DFT results

We ran LAK on r2SCAN geometries on β-Ga2O3 (C2/m) with W on 4.17% of the Ga sites (1.6×10²¹ cm⁻³) (periodic array of neutral dopants, site beside 6 O, at the undoped r2SCAN lattice, site symmetry m, no spin-orbit coupling) (remark: the same calculation in HSE06 missed its lab check; dopant states pin the Fermi level, so the carrier count is an estimate) and found that its Fermi energy EF above the valence-band maximum (VBM) is 3.621 eV and its blue shift of the absorption edge is 0.374 eV. We ran r2SCAN+rVV10 on Hf(OtBu)4 adsorbed on Mo(110), with half a layer of O in threefold hollows (2×1) (coverage 0.55 per nm², intact) (remark: at best metastable, as a reacted form is lower in r2SCAN+rVV10) and found that its substrate deformation energy E_def,sub is 0.58 eV, its energy cost of distorting the adsorbate from its free geometry to its adsorbed geometry is 2.17 eV, its adsorbate-surface interaction energy relative to the deformed fragments is -4.42 eV and its nonlocal dispersion component of E_ads is -1.63 eV. We ran PBE0-D3(BJ)//ωB97X-D3(BJ) on electron-impact cracking of Ga(CF₃)₂ gas to Ga(CF₃)⁺ + CF₃ + 2e⁻ (remark: not checked against measurements) and found that its thermochemical threshold at 0 K is 9.47 eV. We ran ωB97M-V//r2SCAN+rVV10 on the reaction SiMe3(NHSiMe3) → hmds* + H* (by N-H scission, opening one of the surface's Si-N bonds; SiMe3(NHSiMe3) = hexamethyldisilazane) on amorphous Si3N4 with 4.3 NH2 and 4.3 NH per nm² (1.16 nm² cell) (remark: r2SCAN+rVV10 missed its lab check on barriers; its edge-sharing tetrahedra may be unusually reactive; one patch of a glass that a learned potential made; the saddle covers only part of the step; the slab has a lower form) and found that its transition-state energy relative to the adsorbed state is 2.00 eV and its energy of the transition state with respect to the separated reactants is 1.10 eV. When a bilayer of H-WSTe (Te-W-S from the bottom) on WSe2 in AbA BaB stacking (sites lettered from the bottom, anions in capitals, strained to a common lattice) is calculated with DFT-LDA (remark: not checked against measurements), the absolute VBM position (referenced to the vacuum above) is -6.022 eV and the CBM energy referenced to the top-surface vacuum level is -5.069 eV. When thermal atomic layer deposition of IrSi from sequential Ir(CH₂CHCH₂)₃ and SiH₃Cl pulses on the silicon-terminated IrSi(011) surface (lattice parameters b < a < c) (doses: 10 Pa for 2 s then 100 Pa for 10 s, with 5 s purges) is calculated with a mean-field microkinetic model on rev-vdW-DF2 (worse than guessing on published processes) (remark: this model missed its lab check; growth from the precursor alone may be false; the model has no sink for the precursor's carbon, so any that stays limits growth; some by-products' volatility is assumed; by-products leave only because the model's crowding weakens their binding; unlimited, CVD-like growth from an endless supply of gas, off the film's composition, with solid C favoured), the net Ir GPC at 300 °C is 8.6 atoms/nm², the net Si GPC at 300 °C is 14 atoms/nm², the net Ir GPC at 400 °C is 430 atoms/nm² and the net Si GPC at 400 °C is 710 atoms/nm². We ran r2SCAN+rVV10 on P21/c Hf₀.₅Zr₀.₅O₂ co-doped with 12.5% Nb on the cation sublattice and 6.25% N on the anion sublattice (zero pressure, one Hf₁₄Zr₁₄Nb₄O₆₀N₄ SQS) (remark: not checked against measurements) and found that its Hill-averaged bulk modulus is 199 GPa and its Hill shear modulus, GH is 100 GPa. We ran LAK ΔSCF on r2SCAN geometries on the metal atom (of those within 4 Å) whose 1s level changes most at an O vacancy (charge +2) in amorphous 2:1:2 indium-gallium-zinc oxide (remark: not checked against measurements; a learned potential made the glass; without the cell's charged background, about 0.2 eV higher per unit of positive charge; some sites include a lasting rearrangement of the glass) and found that its In 3d XPS binding-energy shift from the element's average in the defect-free film (mean over 9 In-occupied sites) is 0.53 eV, its min. ΔBE(In 3d) (9 In sites, vs. mean In BE of the defect-free film) is 0.13 eV, its In 3d core-level binding energy shift relative to the In average in the defect-free film (maximum over 9 sites where the atom is In) is 0.84 eV, its mean In 3d binding energy of the 3 sites bound to 4 O minus that of all In atoms in the defect-free film is 0.53 eV, its mean In 3d binding energy of the 4 sites bound to 5 O minus that of all In atoms in the defect-free film is 0.49 eV and its Zn 2p XPS binding-energy shift from the element's average in the defect-free film (mean over 5 Zn-occupied sites) is -0.04 eV.